Simulation summary

Crystal	System	Functional	Remark	Result
69.1In2O3-14.1SnO2-16.7ZnO glass (mol%)	-	r2SCAN+rVV10	a learned potential made the glass; this method failed its lab check; its conductivities tend to be low	κ_AF at 300 K 0.804 W m-1 K-1; heat diffusivity at 300 K 0.321 mm²/s
31.6In2O3·22.8Al2O3·21.1Ga2O3·24.6SnO2 glass	-	r2SCAN+rVV10	a learned potential made the glass	average Born dynamical charge of aluminum 2.86 e; average Born dynamical charge of gallium 2.94 e; average Born dynamical charge of indium 3.26 e; average Born dynamical charge of oxygen -2.02 e; average Born dynamical charge of tin 3.96 e
27.5In2O3·55.1ZnO·17.4Al2O3 glass	-	r2SCAN with HSE06's shift	a learned potential made the glass	refractive index at 633 nm 1.972
Ge40Te43S17 glass	-	r2SCAN+rVV10	a learned potential made the glass; this method failed its lab check; its conductivities tend to be low	κ_AF at 300 K 0.149 W m-1 K-1; heat diffusivity at 300 K 0.115 mm²/s
Al42.86N14.29O42.86 glass	H_i, mean over sites, Fermi level at the valence band's top, against H2 molecules	HSE06	this method failed its lab check in oxides; a learned potential made the glass; the carrier often lies away from the defect	formation energy for q = 0 2.01 eV
54SiO2·24.8B2O3·21.2P2O5 glass	-	r2SCAN+rVV10	a learned potential made the glass	density d 2.29 g/cc
amorphous Sn67Al33 oxide	-	r2SCAN+rVV10	a learned potential made the glass	density d 5.83 g/cc
Si0.66Ca0.34O1.492N0.112 glass	-	r2SCAN+rVV10	a learned potential made the glass	harmonic heat capacity at 100 K 0.282 J/(g K); harmonic heat capacity at 150 K 0.433 J/(g K); harmonic heat capacity at 200 K 0.553 J/(g K); harmonic heat capacity at 250 K 0.650 J/(g K); harmonic heat capacity at 300 K 0.728 J/(g K); harmonic heat capacity at 400 K 0.845 J/(g K)
Ge42Si22Te36 glass	-	r2SCAN+rVV10	a learned potential made the glass; this method failed its lab check; its conductivities tend to be low	Allen–Feldman κ at 100 K 0.160 W m-1 K-1; Allen–Feldman κ at 150 K 0.172 W m-1 K-1; Allen–Feldman κ at 200 K 0.177 W m-1 K-1; Allen–Feldman κ at 250 K 0.179 W m-1 K-1; Allen–Feldman κ at 400 K 0.182 W m-1 K-1; Allen–Feldman κ at 500 K 0.183 W m-1 K-1
64.4HfO2·13Al2O3·22.6MgO glass	-	r2SCAN+rVV10	a learned potential made the glass	harmonic heat capacity at 500 K 0.420 J/(g K); harmonic heat capacity at 600 K 0.436 J/(g K)
amorphous Sb25As23Ge12Se40	-	r2SCAN+rVV10	a learned potential made the glass; this method failed its lab check; its conductivities tend to be low	Allen–Feldman κ at 100 K 0.137 W m-1 K-1; Allen–Feldman κ at 150 K 0.145 W m-1 K-1; Allen–Feldman κ at 200 K 0.148 W m-1 K-1; Allen–Feldman κ at 250 K 0.149 W m-1 K-1; Allen–Feldman κ at 400 K 0.151 W m-1 K-1; Allen–Feldman κ at 500 K 0.152 W m-1 K-1
a-O0.5714In0.1429Ga0.1429Zn0.1429	Co-for-Ga substitution, site-averaged, EF at VBM, μ from fcc Co and α-Ga	r2SCAN	the same calculation in HSE06 failed its lab check; a learned potential made the glass	formation energy for q = +1 1.93 eV; formation energy for q = 0 2.39 eV; formation energy for q = -1 4.15 eV
Hf0.67Sc0.28Al0.05O0.734N0.734 glass	-	r2SCAN+rVV10	a learned potential made the glass	harmonic heat capacity at 500 K 0.353 J/(g K); harmonic heat capacity at 600 K 0.365 J/(g K)
50.4In2O3·22.6SiO2·15SnO2·12ZnO glass	-	r2SCAN+rVV10	a learned potential made the glass	harmonic heat capacity at 100 K 0.175 J/(g K); harmonic heat capacity at 150 K 0.254 J/(g K); harmonic heat capacity at 200 K 0.315 J/(g K); harmonic heat capacity at 250 K 0.361 J/(g K); harmonic heat capacity at 300 K 0.394 J/(g K); harmonic heat capacity at 400 K 0.438 J/(g K)
Al0.61Si0.21La0.18O0.803N0.535 glass	-	r2SCAN	a learned potential made the glass	static dielectric constant 11.973
amorphous Hf59Y31Ta10 oxide	-	r2SCAN+rVV10	a learned potential made the glass; this method failed its lab check; its conductivities tend to be low	Allen–Feldman κ at 100 K 0.421 W m-1 K-1; Allen–Feldman κ at 150 K 0.579 W m-1 K-1; Allen–Feldman κ at 200 K 0.696 W m-1 K-1; Allen–Feldman κ at 250 K 0.780 W m-1 K-1; Allen–Feldman κ at 400 K 0.912 W m-1 K-1; Allen–Feldman κ at 500 K 0.953 W m-1 K-1
29.8In2O3·22.9Ga2O3·29ZnO·18.3SnO2 glass	-	r2SCAN+rVV10	a learned potential made the glass	volumetric mass density 6.212 g/cc; Young's modulus E 108.330 GPa; mean coordination of the cations 5.168; average bond length 2.052 Å; per-atom formation energy -1.816 eV atom⁻¹
75SiO2·8.7Al2O3·16.3TiO2 glass	-	r2SCAN	a learned potential made the glass	static dielectric constant 5.287
amorphous Ti62Nb24La14 oxide	-	r2SCAN+rVV10	a learned potential made the glass	optical relative permittivity ε_opt 5.20; static dielectric constant 30.1
35.1Al2O3·47.3SiO2·17.6HfO2 glass	-	r2SCAN+rVV10	a learned potential made the glass; this method failed its lab check; its conductivities tend to be low	Allen–Feldman κ at 100 K 0.417 W m-1 K-1; Allen–Feldman κ at 150 K 0.616 W m-1 K-1; Allen–Feldman κ at 200 K 0.765 W m-1 K-1; Allen–Feldman κ at 250 K 0.875 W m-1 K-1; Allen–Feldman κ at 400 K 1.07 W m-1 K-1; Allen–Feldman κ at 500 K 1.13 W m-1 K-1
Sn9Sb23Te68 glass	-	r2SCAN+rVV10	a learned potential made the glass	volumetric mass density 5.913 g/cc; Young's modulus E 20.940 GPa; mean number of nearest neighbours 2.712; average bond length 2.923 Å; per-atom formation energy -0.005 eV atom⁻¹
Al0.48La0.34Hf0.18O0.667N0.615 glass	-	r2SCAN	a learned potential made the glass	static dielectric constant 18.789
HfO0.878N0.748 glass	-	r2SCAN+rVV10	a learned potential made the glass	average Born dynamical charge of hafnium 4.85 e; average Born dynamical charge of nitrogen -3.31 e; average Born dynamical charge of oxygen -2.70 e
amorphous Si49Al39Mg12 oxide	-	r2SCAN	a learned potential made the glass	ΔE_form -2.978 eV atom⁻¹
Ge15As30Sb13Te42 glass	-	r2SCAN+rVV10	a learned potential made the glass	volumetric mass density 5.397 g/cc; Young's modulus E 22.624 GPa; mean number of nearest neighbours 2.787; average bond length 2.659 Å; per-atom formation energy 0.068 eV atom⁻¹
80ZnO·20GeO2 glass	-	r2SCAN+rVV10	a learned potential made the glass; this method failed its lab check; its conductivities tend to be low	κ_AF at 300 K 0.699 W m-1 K-1; heat diffusivity at 300 K 0.270 mm²/s
Ge20Si28Sb18Se34 glass	-	r2SCAN with HSE06's shift	a learned potential made the glass	refractive index at 1550 nm 3.954
In40O60 glass	Y_In, mean over sites	HSE06	this method missed its lab check; a learned potential made the glass; only 1 of 6 sites gave a value	vertical trap level above the valence band edge for q = 0 → +1 -0.25 eV; vertical charge transition level below the CBM, charge 0 to +1 2.35 eV
Ge16Te9Se75 glass	-	r2SCAN+rVV10	a learned potential made the glass	harmonic heat capacity at 500 K 0.297 J/(g K); harmonic heat capacity at 600 K 0.299 J/(g K)
95SiO2·5BaO glass	-	r2SCAN+rVV10	a learned potential made the glass	harmonic heat capacity at 500 K 0.893 J/(g K); harmonic heat capacity at 600 K 0.952 J/(g K)
70.8Ta2O5·23HfO2·6.2Sc2O3 glass	-	r2SCAN+rVV10	a learned potential made the glass	optical relative permittivity ε_opt 4.22; static dielectric constant 19.0
amorphous Sn49In34Mg17 oxide	-	r2SCAN+rVV10	a learned potential made the glass; this method failed its lab check; its conductivities tend to be low	Allen–Feldman κ at 600 K 0.893 W m-1 K-1